ωB97M-V//r2SCAN+rVV10 run on amorphous SiO2 surface bearing 4.1 OH per square nanometre, etch step (*O)SiF3 + HCl(g) → *OH + SiClF3(g) (HCl breaking the last Si-O back bond; once the site has reacted with 2 HF), bonded neighbors of one Si in the initial state: F (1.57 Å), F (1.57 Å), F (1.57 Å), O (1.59 Å), lateral cell area 1.45 nm² (remark: r2SCAN+rVV10 missed its lab check on barriers; one patch of a glass that a learned potential made; one site of one small amorphous model; the surface is metastable, as it has a lower form) finished: activation barrier (from the adsorbed state) = 1.48 eV, transition-state energy (relative to the separated reactants) = 0.99 eV, reverse barrier (from the adsorbed products) = 0.67 eV
RPBE//r2SCAN+rVV10 run on otherwise H-covered Si(001) with a (2×1) reconstruction, reaction BH3(g) → BH2* + H* (dissociative adsorption) at the two atoms of one dimer (bare Si and bare Si), lateral cell area of 2.36 nm² (remark: r2SCAN+rVV10 missed its lab check on barriers; a higher saddle may lie on the way; the saddle covers only a later part of the step) finished: activation barrier (from the start of the path) = 0.04 eV, transition-state energy (relative to the separated reactants) = -1.71 eV, reverse barrier = 0.07 eV
RPBE//r2SCAN+rVV10 run on amorphous Si3N4 surface terminated with 4.3 NH2 and 4.3 NH per nm², etch step (*N)3SiF + HF(g) → (*N)2SiF2 + *NH (HF breaking the Si-N back bond), Si site with initial bond lengths Si-F 1.60 Å and Si-N 1.73, 1.76, 1.78 Å, breaking the 1.78 Å bond, 1.16 nm² cell (remark: r2SCAN+rVV10 missed its lab check on barriers; its edge-sharing tetrahedra may be unusually reactive; one patch of a glass that a learned potential made; one site of one small amorphous model; the surface is metastable, as it has a lower form) finished: activation barrier (from the adsorbed state) = 1.35 eV, transition-state energy (relative to the separated reactants) = 0.92 eV, reverse barrier = 2.49 eV
rev-vdW-DF2//r2SCAN+rVV10 run on bare (100) face of TiN, reaction [C2H6N]* + Ru(C6H6)(chd) → [C2H6N]Ru(C6H6)* + chd (Ru(C6H6)(chd) = (benzene)(1,3-cyclohexadiene)ruthenium) at a full inhibitor layer of bis(dimethylamino)dimethylsilane (bound by SiMe2(NMe2)2 → SiC4H12N* + C2H6N*; 1.1 per nm²), slab cell with a surface area of 1.78 nm² (remark: not checked against measurements; from a constrained structure, not a true saddle; its electronic state is in doubt; the true top may be higher) finished: activation barrier (from the adsorbed state) = 2.70 eV
rev-vdW-DF2//r2SCAN+rVV10 run on otherwise clean Si0.5Ge0.5(001)-(2×1) strained to the Si lattice constant (−2.0%), reaction PH* → P* + H* (decomposition of an adsorbed fragment; the group's H moves to a surface Ge atom that is bonded to its site) bridging neighbouring atoms of two dimers in one row (Si and Si), lateral cell area of 2.36 nm² (remark: r2SCAN+rVV10 missed its lab check on barriers; one random arrangement of the alloy; the reference surface relaxed to a lower form) finished: activation barrier = 1.18 eV, reverse barrier = 0.68 eV
rev-vdW-DF2//r2SCAN+rVV10 run on otherwise hydrogen-covered germanium (110) surface, reaction AsH3(g) → AsH2* + H* (dissociative adsorption) at two bonded surface atoms (bare Ge and bare Ge), lateral cell area of 1.36 nm² (remark: r2SCAN+rVV10 missed its lab check on barriers) finished: activation barrier (from the adsorbed state) = 0.70 eV, transition-state energy (relative to the separated reactants) = 0.23 eV, reverse barrier = 1.63 eV
r2SCAN+rVV10 run on fluorinated m-HfO2(-111) with 18.3 F/nm², ligand transfer F* + Ga(NMe2)3 → NMe2* + GaF(NMe2)2, which hands NMe2 to a top Hf atom (originally bonded to 5 F and 3 O), A = 1.31 nm² per surface cell (remark: this method missed its lab check on barriers; a higher saddle may lie on the way; a lower path may exist; the starting site has a lower form; the surface is metastable, as it has a lower form) finished: activation barrier (from the adsorbed state) = 0.59 eV, transition-state energy (relative to the separated reactants) = -0.54 eV, reverse barrier (from the adsorbed products) = 0.65 eV, overall barrier (largest rise from any state to a later one, desorption included) = 1.69 eV
ωB97M-V//r2SCAN+rVV10 run on (-111) face of β-ZrF4, ligand transfer F* + Hacac → acac* + HF, which hands acac to a top Zr atom (originally bonded to 6 F), A = 1.80 nm² per surface cell (remark: r2SCAN+rVV10 missed its lab check on barriers; a higher saddle may lie on the way; the barrier may be largely the molecule's release from another site) finished: activation barrier (from the adsorbed state) = 1.07 eV, transition-state energy (relative to the separated reactants) = -0.54 eV, reverse barrier (from the adsorbed products) = 0.12 eV, overall barrier (largest rise from any state to a later one, desorption included) = 1.13 eV
RPBE//r2SCAN+rVV10 run on clean GaN(0001)-2×2 with Ga adatoms, reaction NH3(g) → NH2* + H* (dissociative adsorption; NH2 goes to the Ga rest atom and H to the Ga adatom) at an adatom and the nearest rest atom (bare Ga and bare Ga), 1.05 nm² cell (remark: r2SCAN+rVV10 missed its lab check on barriers) finished: activation barrier (from the adsorbed state) = 1.20 eV, transition-state energy (relative to the separated reactants) = 0.17 eV, reverse barrier = 0.73 eV
r2SCAN+rVV10 run on bare α-MoO3(010), ligand transfer O* + CF4 → O-CF3* + F*, which hands F to a top Mo atom (originally bonded to 6 O), 1.29 nm² cell (remark: not checked against measurements; the slab may be too thin) finished: activation barrier (from the adsorbed state) = 3.08 eV, transition-state energy (relative to the separated reactants) = 2.85 eV, reverse barrier = 2.54 eV, overall barrier (largest rise from any state to a later one) = 3.08 eV
r2SCAN+rVV10 run on a-Al2O3 slab with 7.2 surface OH per nm², reaction O-H* + butanal → O-(butanal·H)*, slab cell with a surface area of 1.11 nm² (remark: this method missed its lab check on barriers; includes a surface proton's move; one patch of a glass that a learned potential made; other bonds change too; the slab has a lower form) finished: activation barrier (from the adsorbed state) = 1.01 eV
optB88-vdW//r2SCAN+rVV10 run on amorphous WO3 with 4.1 × 10¹⁴ OH/cm² (model of W native oxide), reaction O-H* + HfCl4 → O-HfCl3* + HCl, slab cell with a surface area of 1.46 nm² (remark: r2SCAN+rVV10 missed its lab check on barriers; one patch of a glass that a learned potential made) finished: activation barrier (from the adsorbed state) = 0.43 eV, transition-state energy (relative to the separated reactants) = -0.79 eV
rev-vdW-DF2//r2SCAN+rVV10 run on bare W(110), reaction [C4H10O3Si]H* + MoCl5 → [C4H10O3Si]MoCl4* + HCl at a full inhibitor layer of butyltrihydroxysilane (bound by Si(nBu)(OH)3 → SiC4H11O3* + ½ H2; 5.4 per nm²), 1.48 nm² cell (remark: not checked against measurements; from a constrained structure, not a true saddle; the adsorbed precursor is ionized, so this holds only at about one per cell) finished: activation barrier (from the adsorbed state) = 2.57 eV
r2SCAN+rVV10 run on hydroxylated monoclinic ZrO2(-111), with 2.3 terminal OH, 2.3 bridging OH and 2.3 H2O per nm², etch step *Zr + *OH + HF(g) → *Zr-F + H2O(g) (HF turning OH into H2O), 1.33 nm² slab model (remark: not checked against measurements; no saddle was found; the barrier from the intact adsorbed state is unknown) finished: activation barrier (from the start of the path) = 0.00 eV
r2SCAN+rVV10 run on NH2/H-terminated AlN(10-10), with one NH2 per surface Al and one H per surface N, reaction N-H* + N-AlMeCl* → (N)2AlCl* + CH4 (later ligand exchange; following N-H* + AlMe2Cl → N-AlMeCl* + CH4; the grafted Al is bonded to one N and one NH2 of the surface), lateral cell area of 0.93 nm² (remark: this method missed its lab check on barriers; may be largely strain) finished: activation barrier = 1.63 eV, reverse barrier (from the adsorbed products) = 1.16 eV
r2SCAN+rVV10 run on clean (111) surface of copper, reaction 2 C6H5S* → (C6H5S)2 at a full inhibitor layer of benzenethiol (bound by PhSH → C6H5S* + ½ H2; 5.4 per nm²), slab cell with a surface area of 1.48 nm² (remark: this method missed its lab check on layers' densities and losses; from a constrained structure, not a true saddle) finished: activation barrier = 1.97 eV
rev-vdW-DF2//r2SCAN+rVV10 run on clean (0001) surface of ruthenium, reaction [C6H6N]* + Ru(cymene)(chd) → [C6H6N]Ru(cymene)* + chd (Ru(cymene)(chd) = (1,3-cyclohexadiene)(p-cymene)ruthenium) at a full inhibitor layer of aniline (bound by aniline → C6H6N* + ½ H2; 1.9 per nm²), less one molecule per cell,, slab cell with a surface area of 1.57 nm² (remark: not checked against measurements; crowded by its periodic images; from a constrained structure, not a true saddle) finished: activation barrier (from the adsorbed state) = 1.68 eV
RPBE//r2SCAN+rVV10 run on Cl/Si(001)-(2×1) with ε∥ = −3.0%, reaction C (second layer) + Si (top layer) → C (top layer) + Si (second layer) (direct exchange between the top two layers; the two bonded atoms swap places directly, with no adatom or vacancy to help), lateral cell area of 2.22 nm² (remark: not checked against measurements) finished: activation barrier = 3.57 eV, reverse barrier (from an intermediate) = 2.21 eV